Relaxed structures from a DFT study of Ta on Al's site in InAlP2 (P-4m2)

They can include metastable forms and reference structures, such as a clean host or a free molecule. Learned potentials proposed many of the starting structures, and made any amorphous part.

A periodic cell (Al11In12P24Ta, net moment 2 μB), relaxed in HSE06:
48
Lattice="-4.0164 -8.0328 -5.6938 4.0164 -8.0328 5.6938 -8.0328 4.0164 5.6938" pbc="T T T"
Al -6.065 -6.032 -2.852
Ta -2.008 -6.028 -2.847
P -2.018 -12.062 -1.555
P -6.018 -4.025 -1.56
P -2.01 -8.089 -1.523
P -6.026 -8.035 -1.545
P -2.012 -3.962 -1.527
In -8.031 -8.029 0.004
In -4.028 -8.045 0.018
In -8.018 -4.02 -0.01
In -4.027 -4.005 0.015
In 0.005 -3.998 0.014
P -0.06 -14.056 1.523
P -0.004 -10.052 1.55
P -8.026 -6.02 1.548
P -4.015 -6.025 1.544
P 0.002 -6.023 1.535
P -7.972 -2.001 1.529
P -4.026 -10.05 1.56
P -3.998 -1.998 1.553
P 0.009 -1.995 1.557
Al -2.012 -10.043 2.848
Al 2.001 -10.014 2.842
Al -10.033 -6.051 2.845
Al -6.018 -6.024 2.849
Al -2.002 -6.02 2.837
Al -6.032 -10.045 2.856
Al -5.987 -2 2.859
Al -1.995 -2.007 2.851
P -6.022 -8.032 4.146
P -2.004 -8.028 4.131
P 1.997 -8.02 4.137
P -6.021 -4.015 4.146
P -2.006 -4.017 4.141
P -6.025 -12.05 4.155
P -6.028 0.008 4.154
In -8.041 -8.024 5.675
In -4.004 -8.018 5.681
In -0.004 -8.031 5.693
In 4.005 -8.042 5.678
In -8.021 -4.029 5.704
In -4.011 -4.016 5.693
In -0.003 -4.015 5.694
P -4.023 -6.021 7.24
P -0.032 -6.023 7.237
P -4.017 -2.007 7.24
Al -2.024 -6.021 8.547
Al -6.028 -2.008 8.531

A periodic cell (Al11In12P24Ta, charge -1, net moment 3 μB), relaxed in HSE06:
48
Lattice="-4.0164 -8.0328 -5.6938 4.0164 -8.0328 5.6938 -8.0328 4.0164 5.6938" pbc="T T T"
Ta -2.096 -6.025 -2.927
Al -1.996 -10.032 -2.826
Al -6.088 -6.033 -2.841
P -2.025 -12.05 -1.562
P -6.009 -4.029 -1.552
P -6.022 -8.034 -1.538
P -1.985 -8.048 -1.532
P -1.977 -3.997 -1.535
In -4.013 -12.054 0.012
In -0.017 -12.038 -0.019
In -8.028 -8.021 0.006
In -3.991 -8.04 -0.011
In 0.002 -8.046 0.003
In -8.004 -3.986 0.008
In -3.983 -4.01 -0.009
In 0.005 -3.991 0.008
P -0.168 -14.059 1.483
P -4.008 -6.026 1.543
P 0.01 -6.02 1.538
P 0.004 -10.059 1.557
P -4.027 -10.044 1.56
P -8.024 -6.013 1.551
P -7.973 -1.998 1.567
P -3.977 -2.01 1.559
P 0.028 -1.988 1.568
Al -2.005 -10.056 2.846
Al -6.013 -6.022 2.849
Al -1.995 -6.021 2.838
Al 2.002 -6.026 2.846
Al -5.989 -1.995 2.844
Al -1.977 -2.001 2.85
Al -6.033 -10.046 2.858
Al 1.996 -10.043 2.868
P -1.994 -8.035 4.129
P 1.995 -8.029 4.134
P -6.021 -4.009 4.141
P -1.998 -4.014 4.145
P -6.022 -12.049 4.158
P -6.017 -8.032 4.151
P -6.022 0.007 4.154
In -3.99 -8.049 5.697
In 0.003 -8.04 5.704
In 4.005 -8.046 5.683
In -4.015 -4.021 5.688
P -4.042 -6.024 7.237
P -0.06 -6.029 7.249
P -4.019 -2.01 7.239
Al -2.048 -6.022 8.549

A periodic cell (Al11In12P24Ta, charge -2, net moment 4 μB), relaxed in HSE06:
48
Lattice="-4.0164 -8.0328 -5.6938 4.0164 -8.0328 5.6938 -8.0328 4.0164 5.6938" pbc="T T T"
Al -6.049 -6.036 -2.856
Al -2.007 -10.016 -2.824
P -2.035 -12.046 -1.567
P -5.996 -4.039 -1.56
P -6.018 -8.027 -1.53
P -2.003 -8.037 -1.523
P -1.991 -4.005 -1.527
In -4.02 -12.054 0.015
In -0.025 -12.074 -0.013
In -8.033 -8.016 0.006
In -3.99 -8.045 0.004
In -0.02 -8.042 0.008
In -8.012 -4.003 -0.022
In -3.982 -4.003 0.002
In -0.014 -3.981 0.009
P -0.096 -14.065 1.513
P -0.003 -10.07 1.544
P -4.009 -6.024 1.55
P 0.001 -6.012 1.536
P -7.914 -2 1.502
P -4.028 -10.056 1.577
P -8.029 -6.008 1.554
P -3.974 -2.003 1.582
P 0.022 -1.972 1.566
Al -2.001 -10.061 2.848
Al -6.015 -6.018 2.849
Al -1.995 -6.021 2.836
Al 1.988 -6.025 2.848
Ta -10.021 -2.007 2.759
Al -6.036 -10.052 2.86
Al 1.985 -10.061 2.863
Al -5.989 -1.992 2.855
Al -1.974 -1.995 2.86
P -6.037 -8.034 4.14
P -1.992 -8.033 4.123
P 1.978 -8.036 4.126
P -6.032 -4.007 4.149
P -2.008 -4.015 4.149
P -6.038 -12.054 4.152
P -6.033 0.01 4.159
In -4.01 -8.039 5.672
In -0.007 -8.045 5.709
In 3.991 -8.021 5.682
In -4.024 -4.019 5.696
P -4.045 -6.031 7.237
P -4.026 -2.005 7.246
P -0.047 -6.029 7.253
Al -2.045 -6.023 8.545

A periodic cell (Al11In12P24Ta, charge -1, net moment 1 μB), relaxed in HSE06:
48
Lattice="-4.0164 -8.0328 -5.6938 4.0164 -8.0328 5.6938 -8.0328 4.0164 5.6938" pbc="T T T"
Al -6.061 -6.036 -2.875
Al -1.996 -10.042 -2.815
P -2.016 -12.062 -1.558
P -6.021 -4.035 -1.565
P -6.03 -8.031 -1.539
P -2.004 -8.041 -1.529
P -2.017 -4.007 -1.547
In -0.012 -12.05 -0.01
In -8.036 -8.022 0.009
In -4.009 -8.05 0.006
In -0.004 -8.041 0.008
In -8.009 -4.01 0
In -4.011 -4.01 0
In -0.022 -3.977 0.004
P -0.052 -14.058 1.517
P -0.004 -10.052 1.549
P -4.015 -6.027 1.542
P 0.006 -6.012 1.528
P -7.973 -1.999 1.53
P -4.032 -10.053 1.565
P -8.024 -6.017 1.555
P -3.982 -2.002 1.554
P 0.022 -1.99 1.571
Al -2.011 -10.051 2.846
Al -1.998 -6.018 2.829
Al 1.997 -6.025 2.84
Ta -10.039 -2.013 2.816
Al -5.984 -1.999 2.841
Al -6.033 -10.048 2.868
Al 1.992 -10.037 2.866
Al -6.014 -6.023 2.851
Al -1.984 -2 2.852
P -1.999 -8.025 4.122
P 1.992 -8.024 4.127
P -6.023 -4.012 4.147
P -2.007 -4.015 4.142
P -6.025 -12.056 4.164
P -6.019 -8.031 4.151
P -6.031 0.005 4.159
In -3.994 -8.028 5.691
In -0.001 -8.035 5.69
In 3.994 -8.037 5.686
In -4.018 -4.019 5.697
In 0.001 -4.018 5.695
P -4.032 -6.021 7.245
P -0.048 -6.027 7.237
P -4.018 -2.007 7.244
Al -2.036 -6.024 8.554

A periodic cell (Al11In12P24Ta, charge -1, net moment 3 μB), relaxed in HSE06:
48
Lattice="-4.0164 -8.0328 -5.6938 4.0164 -8.0328 5.6938 -8.0328 4.0164 5.6938" pbc="T T T"
Al -6.083 -6.037 -2.856
Al -1.999 -10.047 -2.827
P -2.025 -12.06 -1.558
P -6.015 -4.034 -1.567
P -2.005 -8.064 -1.539
P -6.029 -8.032 -1.543
P -2 -3.979 -1.541
In -4.02 -12.053 0.013
In -0.025 -12.053 -0.001
In -8.03 -8.022 0.01
In -4.003 -8.045 -0.014
In -8.002 -4.004 -0.001
In -3.999 -4.009 -0.011
P -0.125 -14.056 1.534
P -4.01 -6.028 1.539
P 0.006 -6.02 1.524
P -7.916 -1.998 1.538
P -4.035 -10.048 1.566
P -0.006 -10.048 1.553
P -8.021 -6.016 1.558
P -3.968 -2.008 1.564
P 0.026 -1.997 1.56
Al -2.013 -10.054 2.845
Al -1.996 -6.02 2.828
Al 1.996 -6.026 2.838
Ta -10.047 -2.006 2.772
Al -5.967 -1.996 2.85
Al -6.033 -10.047 2.868
Al 1.989 -10.029 2.864
Al -6.008 -6.024 2.852
Al -1.973 -2.001 2.852
P -1.996 -8.029 4.122
P 1.99 -8.021 4.139
P -6.016 -4.011 4.141
P -2.002 -4.017 4.141
P -6.035 -12.047 4.171
P -6.026 -8.033 4.158
P -6.02 0.006 4.154
In -3.992 -8.033 5.691
In -0.006 -8.038 5.708
In 3.989 -8.029 5.701
In -8.039 -4.031 5.68
In -4.014 -4.02 5.694
In -8.038 0.025 5.684
P -4.041 -6.022 7.245
P -4.018 -2.009 7.245
P -0.067 -6.025 7.251
Al -2.049 -6.017 8.559

A periodic cell (Al11In12P24Ta, charge +2), relaxed in DD-RSH-CAM:
48
Lattice="-4.0164 -8.0328 -5.6938 4.0164 -8.0328 5.6938 -8.0328 4.0164 5.6938" pbc="T T T"
Al -6.084 -6.022 -2.805
Ta -2.011 -6.029 -2.837
P -2.009 -8.065 -1.553
P -6.03 -8.04 -1.564
P -6.024 -3.997 -1.554
P -2.017 -3.996 -1.551
P -2.015 -12.065 -1.548
In -4.078 -8.028 0.038
In -8.051 -4.069 -0.034
In -4.078 -4.024 0.054
P -4.01 -10.045 1.547
P -8.029 -6.028 1.549
P -0.011 -14.057 1.56
P -0.015 -10.047 1.557
P -4.012 -6.029 1.567
P -0.005 -6.032 1.572
P -8.028 -1.999 1.562
P -4.011 -1.997 1.552
P -0.016 -2.012 1.556
Al -6.025 -10.033 2.823
Al -2.023 -10.025 2.85
Al -10.04 -6.085 2.803
Al -6.025 -6.022 2.844
Al -2.012 -6.024 2.866
Al -5.973 -2.005 2.894
Al -2.017 -2.022 2.859
P -6.019 -12.038 4.114
P -6.02 -8.034 4.119
P -2.001 -8.036 4.147
P 2.001 -8.021 4.149
P -6.016 -4.024 4.136
P -2.007 -4.02 4.14
P -6.022 0.015 4.134
In -8.016 -7.977 5.643
In -8.014 3.953 5.645
In -4.022 -7.963 5.653
In -0.002 -8.022 5.703
In -7.97 -4.006 5.725
In -4.004 -4.005 5.692
In -0.008 -4.014 5.693
In -7.975 -0.019 5.731
In -4.014 -0.009 5.692
P -4.014 -6.014 7.249
P -0.004 -6.016 7.242
P -4.018 -2.006 7.242
Al -6.024 -5.968 8.5
Al -2.003 -6.02 8.533
Al -6.011 -2.011 8.533

A periodic cell (Al11In12P24Ta, charge +1, net moment 1 μB), relaxed in DD-RSH-CAM:
48
Lattice="-4.0164 -8.0328 -5.6938 4.0164 -8.0328 5.6938 -8.0328 4.0164 5.6938" pbc="T T T"
Al -6.088 -6.026 -2.819
Ta -2.013 -6.026 -2.842
P -2.016 -12.074 -1.558
P -2.014 -8.094 -1.558
P -6.031 -8.041 -1.56
P -6.028 -4.006 -1.554
P -2.018 -3.959 -1.559
In -8.026 -8.034 0.007
In -4.049 -8.035 0.024
In -8.039 -4.039 -0.009
In -4.048 -4.017 0.034
P -0.018 -10.043 1.548
P -0.059 -14.053 1.561
P -4.017 -10.047 1.553
P -8.022 -6.025 1.556
P -4.011 -6.027 1.561
P -0.009 -6.029 1.554
P -7.983 -1.996 1.568
P -3.992 -1.998 1.555
P -0.003 -2.007 1.553
Al -6.027 -10.038 2.836
Al -2.019 -10.037 2.848
Al -10.036 -6.08 2.82
Al -6.018 -6.025 2.848
Al -2.008 -6.026 2.856
Al -5.966 -2.004 2.877
Al -1.998 -2.015 2.853
P -6.023 -12.039 4.13
P -6.019 -8.037 4.128
P -2.003 -8.037 4.135
P 1.998 -8.013 4.137
P -6.011 -4.022 4.135
P -2.002 -4.019 4.131
P -6.017 0.01 4.141
In -8.026 -8.006 5.661
In -4.011 -7.991 5.675
In -0.001 -8.024 5.7
In -7.998 -4.013 5.702
In -4 -4.009 5.693
In -0.003 -4.02 5.696
In -8.006 -0.005 5.711
P -4.018 -2.006 7.246
P -4.02 -6.01 7.251
P -0.028 -6.021 7.25
Al -6.034 -5.972 8.513
Al -2.019 -6.021 8.547
Al -6.022 -2.011 8.527
In -4.013 -4.046 11.359

A periodic cell (Al11In12P24Ta, net moment 2 μB), relaxed in DD-RSH-CAM:
48
Lattice="-4.0164 -8.0328 -5.6938 4.0164 -8.0328 5.6938 -8.0328 4.0164 5.6938" pbc="T T T"
Al -6.066 -6.031 -2.849
Ta -2.007 -6.028 -2.839
P -2.02 -12.065 -1.565
P -6.032 -8.035 -1.556
P -6.022 -4.023 -1.57
P -2.011 -8.096 -1.527
P -2.013 -3.957 -1.529
In -8.029 -8.03 0.008
In -4.034 -8.044 0.02
In -8.019 -4.028 -0.011
In -4.032 -4.004 0.019
P -0.061 -14.056 1.527
P 0.001 -6.023 1.545
P -7.974 -2.001 1.528
P -4.027 -10.05 1.565
P -0.007 -10.046 1.555
P -8.026 -6.024 1.559
P -4.016 -6.023 1.555
P -3.998 -1.996 1.563
P 0.004 -1.998 1.565
Al -2.013 -10.046 2.844
Al 1.999 -10.011 2.84
Al -10.035 -6.056 2.842
Al -6.018 -6.025 2.849
Al -2.002 -6.023 2.838
Al -6.031 -10.043 2.857
Al -5.988 -2.001 2.858
Al -1.996 -2.008 2.854
P -6.026 -12.051 4.14
P -6.019 -8.032 4.137
P -2 -8.033 4.119
P 1.995 -8.02 4.129
P -6.014 -4.016 4.133
P -2.006 -4.02 4.129
P -6.021 0.007 4.143
In -8.041 -8.02 5.674
In -3.998 -8.008 5.682
In -0.003 -8.031 5.695
In -8.013 -4.026 5.703
In -4.008 -4.01 5.695
In -0.003 -4.017 5.695
In -8.02 0.017 5.71
P -0.03 -6.024 7.246
P -4.024 -6.011 7.252
P -4.017 -2.005 7.252
Al -2.023 -6.023 8.547
Al -6.029 -2.01 8.53
In -4.026 -4.03 11.369

A periodic cell (Al11In12P24Ta, charge -1, net moment 3 μB), relaxed in DD-RSH-CAM:
48
Lattice="-4.0164 -8.0328 -5.6938 4.0164 -8.0328 5.6938 -8.0328 4.0164 5.6938" pbc="T T T"
Ta -2.1 -6.026 -2.926
Al -1.996 -10.034 -2.825
Al -6.09 -6.033 -2.841
P -2.025 -12.052 -1.568
P -6.008 -4.029 -1.558
P -1.983 -8.053 -1.533
P -6.022 -8.034 -1.544
P -1.975 -3.993 -1.538
In -4.013 -12.054 0.012
In -0.017 -12.036 -0.02
In -8.028 -8.021 0.006
In -3.992 -8.039 -0.011
In -8.004 -3.986 0.008
In -3.983 -4.012 -0.008
P -0.172 -14.059 1.485
P -4.007 -6.026 1.55
P 0.01 -6.019 1.544
P 0.003 -10.058 1.563
P -4.027 -10.044 1.565
P -8.024 -6.013 1.557
P -7.974 -1.998 1.572
P -3.976 -2.012 1.564
P 0.028 -1.988 1.574
Al -2.005 -10.056 2.847
Al -6.013 -6.021 2.849
Al -1.995 -6.021 2.839
Al 2.002 -6.027 2.846
Al -5.988 -1.994 2.842
Al -6.034 -10.046 2.858
Al 1.996 -10.041 2.868
Al -1.977 -2.002 2.85
P -6.016 -8.032 4.145
P -1.993 -8.035 4.123
P 1.995 -8.028 4.129
P -6.02 -4.008 4.134
P -1.998 -4.014 4.14
P -6.022 0.006 4.147
P -6.021 -12.049 4.152
In -3.989 -8.049 5.696
In 0.003 -8.04 5.705
In 4.006 -8.047 5.682
In -8.028 -4.029 5.697
In -4.015 -4.021 5.688
In -8.025 0.027 5.702
P -4.043 -6.025 7.243
P -4.019 -2.01 7.244
P -0.062 -6.029 7.255
Al -2.05 -6.021 8.55

A periodic cell (Al11In12P24Ta, charge -2, net moment 4 μB), relaxed in DD-RSH-CAM:
48
Lattice="-4.0164 -8.0328 -5.6938 4.0164 -8.0328 5.6938 -8.0328 4.0164 5.6938" pbc="T T T"
Al -6.054 -6.036 -2.855
Al -2.008 -10.022 -2.825
P -2.034 -12.048 -1.571
P -5.998 -4.038 -1.566
P -6.019 -8.026 -1.536
P -2.004 -8.045 -1.526
P -1.992 -3.998 -1.532
In -4.021 -12.053 0.016
In -0.025 -12.071 -0.013
In -8.033 -8.017 0.007
In -3.994 -8.045 0.004
In -0.016 -8.04 0.007
In -8.012 -4.006 -0.022
In -3.986 -4.004 0.002
In -0.011 -3.982 0.007
P -0.1 -14.064 1.52
P -0.004 -10.067 1.55
P 0 -6.012 1.542
P -7.91 -2.001 1.506
P -4.029 -10.054 1.581
P -8.028 -6.009 1.56
P -4.009 -6.025 1.555
P -3.972 -2.006 1.587
P 0.021 -1.976 1.571
Al -2.002 -10.059 2.848
Al -6.015 -6.018 2.85
Al -1.996 -6.021 2.837
Al 1.989 -6.025 2.846
Ta -10.02 -2.008 2.761
Al -6.036 -10.051 2.86
Al 1.985 -10.055 2.862
Al -5.984 -1.992 2.856
Al -1.974 -1.997 2.863
P -6.038 -12.053 4.147
P -6.036 -8.033 4.135
P -1.993 -8.033 4.117
P 1.979 -8.033 4.123
P -6.03 -4.008 4.142
P -2.007 -4.016 4.144
P -6.031 0.01 4.152
In -4.008 -8.036 5.671
In -0.008 -8.045 5.71
In 3.992 -8.023 5.682
In -4.023 -4.018 5.695
P -4.044 -6.03 7.242
P -0.049 -6.029 7.258
P -4.025 -2.005 7.251
Al -2.045 -6.022 8.546

A periodic cell (Al11In12P24Ta, charge -1, net moment 1 μB), relaxed in DD-RSH-CAM:
48
Lattice="-4.0164 -8.0328 -5.6938 4.0164 -8.0328 5.6938 -8.0328 4.0164 5.6938" pbc="T T T"
Al -6.064 -6.036 -2.874
Al -1.995 -10.041 -2.814
P -2.016 -12.062 -1.565
P -6.021 -4.035 -1.571
P -6.029 -8.032 -1.545
P -2.007 -8.04 -1.533
P -2.016 -4.007 -1.55
In -0.013 -12.049 -0.011
In -8.036 -8.023 0.009
In -4.01 -8.048 0.007
In -0.004 -8.043 0.007
In -8.007 -4.011 0.001
In -4.011 -4.009 0.001
In -0.021 -3.979 0.006
P -0.059 -14.06 1.518
P -4.015 -6.027 1.549
P 0.005 -6.013 1.534
P -7.969 -1.997 1.533
P -4.032 -10.053 1.57
P -0.003 -10.053 1.556
P -8.024 -6.019 1.561
P -3.981 -2.002 1.559
P 0.023 -1.99 1.576
Al -2.011 -10.051 2.846
Al -1.998 -6.018 2.83
Al 1.997 -6.025 2.841
Ta -10.041 -2.012 2.809
Al -5.981 -1.998 2.842
Al -6.033 -10.048 2.867
Al 1.992 -10.036 2.869
Al -6.014 -6.023 2.852
Al -1.983 -2.001 2.852
P -6.019 -8.031 4.145
P -2 -8.026 4.117
P 1.994 -8.022 4.122
P -6.022 -4.011 4.142
P -2.007 -4.015 4.137
P -6.022 -12.055 4.158
P -6.032 0.006 4.154
In -3.995 -8.026 5.69
In -0.001 -8.035 5.69
In 3.997 -8.04 5.683
In -4.017 -4.02 5.697
In 0.001 -4.018 5.694
P -0.05 -6.027 7.242
P -4.018 -2.008 7.25
P -4.033 -6.022 7.251
Al -2.037 -6.024 8.554

A periodic cell (Al11In12P24Ta, charge -1, net moment 3 μB), relaxed in DD-RSH-CAM:
48
Lattice="-4.0164 -8.0328 -5.6938 4.0164 -8.0328 5.6938 -8.0328 4.0164 5.6938" pbc="T T T"
Al -6.086 -6.037 -2.857
Al -1.998 -10.05 -2.826
P -2.025 -12.062 -1.563
P -6.029 -8.032 -1.55
P -6.016 -4.034 -1.573
P -2.007 -8.068 -1.543
P -2.001 -3.976 -1.547
In -4.019 -12.052 0.014
In -0.025 -12.054 0
In -8.029 -8.022 0.01
In -4.005 -8.045 -0.014
In -8.002 -4.005 -0.001
In -4.001 -4.01 -0.012
P -0.126 -14.056 1.543
P -4.009 -6.028 1.544
P 0.005 -6.02 1.527
P -7.91 -1.998 1.541
P -4.036 -10.047 1.573
P -0.007 -10.047 1.557
P -8.02 -6.016 1.564
P -3.966 -2.009 1.569
P 0.027 -1.999 1.565
Al -2.014 -10.053 2.845
Al -1.995 -6.02 2.828
Al 1.995 -6.026 2.837
Ta -10.042 -2.007 2.772
Al -5.963 -1.996 2.85
Al -6.034 -10.047 2.868
Al 1.988 -10.027 2.864
Al -6.007 -6.025 2.852
Al -1.971 -2.002 2.852
P -1.996 -8.029 4.117
P 1.99 -8.02 4.133
P -6.015 -4.011 4.135
P -2.001 -4.017 4.136
P -6.02 0.007 4.148
P -6.035 -12.046 4.168
P -6.027 -8.033 4.153
In -3.992 -8.031 5.691
In -0.006 -8.038 5.708
In 3.988 -8.027 5.703
In -8.039 -4.031 5.678
In -4.013 -4.02 5.694
In -8.039 0.026 5.682
P -4.043 -6.021 7.252
P -0.07 -6.024 7.257
P -4.019 -2.009 7.251
Al -2.052 -6.016 8.56
